[HSE06 on r2SCAN geometries] Ga-Zn-O in the amorphous phase (Ga:Zn at. ratio 1:5), O atom (of those within 4 Å) whose 1s level changes most at an O vacancy (charge 0) (remark: such values missed their lab check; a learned potential made the glass; some sites include a lasting rearrangement of the glass): size of the quadrupole coupling C_Q of ¹⁷O (mean over 28 sites) = 3.54 MHz, size of the quadrupole coupling C_Q of ¹⁷O (lowest of 28 sites) = 1.73 MHz, size of the quadrupole coupling C_Q of ¹⁷O (highest of 28 sites) = 5.60 MHz, scatter (1σ) of the size of the quadrupole coupling C_Q of ¹⁷O (over 28 sites) = 1.03 MHz, size of the quadrupole coupling C_Q of ¹⁷O (mean over the 8 sites where it's bonded to 1 Ga and 2 Zn) = 4.42 MHz, size of the quadrupole coupling C_Q of ¹⁷O (mean over the 6 sites where it's bonded to 1 Ga and 3 Zn) = 3.17 MHz
[HSE06 on r2SCAN geometries] amorphous In-Ga-Zn oxide (In:Ga:Zn = 3:1:2), O atom (of those within 4 Å) whose 1s level changes most at an O vacancy (charge +2) (remark: such values missed their lab check; a learned potential made the glass; some sites aren't minima in HSE06; some sites include a lasting rearrangement of the glass): size of the quadrupole coupling C_Q of ¹⁷O (mean over 29 sites) = 3.66 MHz, size of the quadrupole coupling C_Q of ¹⁷O (lowest of 29 sites) = 1.17 MHz, size of the quadrupole coupling C_Q of ¹⁷O (highest of 29 sites) = 6.38 MHz, scatter (1σ) of the size of the quadrupole coupling C_Q of ¹⁷O (over 29 sites) = 1.29 MHz, size of the quadrupole coupling C_Q of ¹⁷O (mean over the 6 sites where it's bonded to 2 In, 1 Ga and 1 Zn) = 3.43 MHz, size of the quadrupole coupling C_Q of ¹⁷O (mean over the 5 sites where it's bonded to 2 In and 2 Zn) = 2.47 MHz
[HSE06 on r2SCAN geometries] amorphous Ga-Zn oxide (Ga:Zn = 2:1), hydroxyl's O at interstitial H (charge +1) (remark: such values missed their lab check; a learned potential made the glass; some sites include a lasting rearrangement of the glass): size of the quadrupole coupling C_Q of ¹⁷O (mean over 32 sites) = 6.11 MHz, size of the quadrupole coupling C_Q of ¹⁷O (lowest of 32 sites) = 3.39 MHz, size of the quadrupole coupling C_Q of ¹⁷O (highest of 32 sites) = 7.90 MHz, scatter (1σ) of the size of the quadrupole coupling C_Q of ¹⁷O (over 32 sites) = 1.02 MHz, size of the quadrupole coupling C_Q of ¹⁷O (mean over the 12 sites where it's bonded to 2 Ga) = 6.65 MHz, size of the quadrupole coupling C_Q of ¹⁷O (mean over the 10 sites where it's bonded to 1 Ga and 1 Zn) = 6.52 MHz
[r²SCAN] In-Zn-O in the amorphous phase (In:Zn at. ratio 1:2), O atom (of those within 4 Å) whose 1s level changes most at an O vacancy holding one H (charge +1) (remark: such values missed their lab check; a learned potential made the glass; some sites include a lasting rearrangement of the glass): size of the quadrupole coupling C_Q of ¹⁷O (mean over the 5 sites where it's bonded to 1 In and 3 Zn) = 2.49 MHz
[r²SCAN] amorphous InGaZnO4 of low density (4.75 g/cm³), hydroxyl's O at interstitial H (charge -1; with two electrons trapped on metals) (remark: such values missed their lab check; a learned potential made the glass; some sites may ionize in a larger cell; some sites aren't minima in HSE06; some sites include a lasting rearrangement of the glass; most sites are probably less stable than at charge +1): size of the quadrupole coupling C_Q of ¹⁷O (mean over the 7 sites where it's bonded to 1 In and 1 Zn) = 6.24 MHz, size of the quadrupole coupling C_Q of ¹⁷O (mean over the 4 sites where it's bonded to 1 In and 2 Zn) = 6.39 MHz
[LAK on r2SCAN geometries] amorphous indium gallium zinc oxide with an atomic ratio of In:Ga:Zn = 2:1:2, O atom (of those within 4 Å) whose 1s level changes most at an O vacancy (charge 0) (remark: such values missed their lab check; a learned potential made the glass; some sites may ionize in a larger cell; some sites include a lasting rearrangement of the glass): size of the quadrupole coupling C_Q of ¹⁷O (mean over the 3 sites where it's bonded to 1 In and 2 Ga) = 4.50 MHz
[LAK on r2SCAN geometries] amorphous indium gallium zinc oxide with an atomic ratio of In:Ga:Zn = 1:1:4, O atom (of those within 4 Å) whose 1s level changes most at interstitial H (charge -1) (remark: such values missed their lab check; a learned potential made the glass; some sites include a lasting rearrangement of the glass; most sites probably have a lower form): size of the quadrupole coupling C_Q of ¹⁷O (mean over 24 sites) = 3.20 MHz, size of the quadrupole coupling C_Q of ¹⁷O (lowest of 24 sites) = 0.90 MHz, size of the quadrupole coupling C_Q of ¹⁷O (highest of 24 sites) = 4.57 MHz, scatter (1σ) of the size of the quadrupole coupling C_Q of ¹⁷O (over 24 sites) = 1.02 MHz, size of the quadrupole coupling C_Q of ¹⁷O (mean over the 3 sites where it's bonded to 1 Ga and 3 Zn) = 2.45 MHz, size of the quadrupole coupling C_Q of ¹⁷O (mean over the 3 sites where it's bonded to 1 In, 1 Ga and 1 Zn) = 4.27 MHz
[r²SCAN] amorphous In-Ga-Zn oxide (In:Ga:Zn = 3:1:1), hydroxyl's O at interstitial H (charge -1; with two electrons trapped on metals) (remark: such values missed their lab check; a learned potential made the glass; most sites may ionize in a larger cell; some sites aren't minima in HSE06; most sites include a lasting rearrangement of the glass; most sites are probably less stable than at charge +1): size of the quadrupole coupling C_Q of ¹⁷O (mean over 33 sites) = 5.47 MHz, size of the quadrupole coupling C_Q of ¹⁷O (lowest of 33 sites) = 2.80 MHz, size of the quadrupole coupling C_Q of ¹⁷O (highest of 33 sites) = 7.44 MHz, scatter (1σ) of the size of the quadrupole coupling C_Q of ¹⁷O (over 33 sites) = 1.23 MHz, size of the quadrupole coupling C_Q of ¹⁷O (mean over the 9 sites where it's bonded to 2 In) = 5.86 MHz, size of the quadrupole coupling C_Q of ¹⁷O (mean over the 10 sites where it's bonded to 2 In and 1 Zn) = 5.31 MHz
[HSE06 on r2SCAN geometries] In-Zn-O in the amorphous phase (In:Zn at. ratio 5:1), hydroxyl's O at interstitial H (charge -1; with two electrons trapped on metals) (remark: such values missed their lab check; a learned potential made the glass; most sites may ionize in a larger cell; some sites aren't minima in HSE06; most sites include a lasting rearrangement of the glass; most sites are probably less stable than at charge +1): size of the quadrupole coupling C_Q of ¹⁷O (mean over 29 sites) = 4.94 MHz, size of the quadrupole coupling C_Q of ¹⁷O (lowest of 29 sites) = 1.63 MHz, size of the quadrupole coupling C_Q of ¹⁷O (highest of 29 sites) = 6.99 MHz, scatter (1σ) of the size of the quadrupole coupling C_Q of ¹⁷O (over 29 sites) = 1.36 MHz, size of the quadrupole coupling C_Q of ¹⁷O (mean over the 7 sites where it's bonded to 2 In and 1 Zn) = 4.32 MHz, size of the quadrupole coupling C_Q of ¹⁷O (mean over the 12 sites where it's bonded to 3 In) = 4.91 MHz
[LAK on r2SCAN geometries] In-Ga-O in the amorphous phase (In:Ga at. ratio 2:1), O atom (of those within 4 Å) whose 1s level changes most at an O vacancy holding one H (charge -1; with two electrons trapped on metals) (remark: such values missed their lab check; a learned potential made the glass; most sites may ionize in a larger cell; some sites aren't minima in HSE06; some sites include a lasting rearrangement of the glass; most sites are probably less stable than at charge +1): size of the quadrupole coupling C_Q of ¹⁷O (mean over 23 sites) = 3.70 MHz, size of the quadrupole coupling C_Q of ¹⁷O (lowest of 23 sites) = 1.67 MHz, size of the quadrupole coupling C_Q of ¹⁷O (highest of 23 sites) = 5.10 MHz, scatter (1σ) of the size of the quadrupole coupling C_Q of ¹⁷O (over 23 sites) = 1.18 MHz, size of the quadrupole coupling C_Q of ¹⁷O (mean over the 7 sites where it's bonded to 2 In and 1 Ga) = 4.18 MHz, size of the quadrupole coupling C_Q of ¹⁷O (mean over the 3 sites where it's bonded to 2 In and 2 Ga) = 3.57 MHz
[HSE06 on r2SCAN geometries] amorphous indium gallium zinc oxide with an atomic ratio of In:Ga:Zn = 2:3:1, O atom (of those within 4 Å) whose 1s level changes most at an O vacancy holding one H (charge -1; with two electrons trapped on metals) (remark: such values missed their lab check; a learned potential made the glass; some sites may ionize in a larger cell; some sites aren't minima in HSE06; some sites include a lasting rearrangement of the glass; most sites are probably less stable than at charge +1): size of the quadrupole coupling C_Q of ¹⁷O (mean over the 6 sites where it's bonded to 2 In, 1 Ga and 1 Zn) = 2.75 MHz, size of the quadrupole coupling C_Q of ¹⁷O (mean over the 3 sites where it's bonded to 1 In and 2 Ga) = 5.75 MHz, size of the quadrupole coupling C_Q of ¹⁷O (mean over the 3 sites where it's bonded to 1 In, 1 Ga and 1 Zn) = 4.15 MHz